DFT-r2SCAN run on InS4Sc6 in Cmcm finished: width of the photon-energy range with hyperbolic dispersion = 0.00 eV
DFT-HSE06 run on NbO6Ra2Yb in Fm-3m finished: calculated band gap = 4.52 eV
DFT-r2SCAN run on CrNi5Pt2 in Pbam finished: magnetization M = 0.49 μ_B/atom
G₀W₀@r2SCAN run on rocksalt AgBr, with r2SCAN cell and atomic positions finished: calculated direct gap E_g^dir = 4.12 eV [expt.: AgBr (phase not stated): smallest direct gap = 4.44 eV (4.2 K, exciton peak plus binding energy, optical absorption)]